Simulation summary

PBE0 gives TbIG (terbium iron garnet) (remark: 4f moments left out) a Fe spin moment of 4.03 μ_B.
revTPSS gives indium (space group I4/mmm) a lattice parameter along the a axis of 3.171 Å and a cell length c of 4.994 Å. Measurements on In (I4/mmm) find a = 3.251, c = 4.947 Å (body-centred tetragonal).